DFT results

Al8C3N4 (space group R-3m), point defect Cl_{N} (site 2 of 2), 1-in-12 replacement
functional: r2SCAN
a-axis length: 3.246 angstrom
cell length c: 56.12 angstrom
average bond length at the dopant site (4 nearest neighbors): 2.407 angstrom
atomic volume change ΔΩ/Ω_0: 3.443 %

TeSeO4 (space group Cc), Ti substituting for Se, 1 in 4
functional: HSE06
average bond length at the dopant site (3 nearest neighbors): 1.840 angstrom

Ti4AuAsN2 (space group P-6m2), point defect Sn_{As}, 1-in-4 replacement
functional: HSE06
density of states within about 0.4 eV of the Fermi energy: 0.407 states/eV per atom

ordered Cd0.25Zn0.75Te (space group Pmm2), point defect V_{Te}[0] (next to 2 Cd and 2 Zn), 32-atom simulation cell, with respect to the elemental phases
functional: PBEsol
E_f: 2.27 eV

Y4AsP2Se (space group P2/m), point defect Te_{Se}, 1-in-4 replacement
functional: r2SCAN
density of states within about 0.4 eV of the Fermi energy: 0.228 states/eV per atom

CaP3 (space group C2/m), (110) surface, 10.6 Å film
functional: LDA
remark: doubtful: it includes the strain energy of another functional's geometry
surface energy σ: 1.03 J m⁻²

Nb6VPt (space group I4/mmm), (100) surface, 4.6 Å film
functional: PET-OMAD-S (machine-learned potential)
surface energy σ: 2.16 J m⁻²

BaZnIn3 (space group I4mm), neutral In-on-Ba antisite, 25-atom cell, from the pure elements
functional: MS0
remark: doubtful: it includes the strain energy of another functional's geometry
E_f: 2.95 eV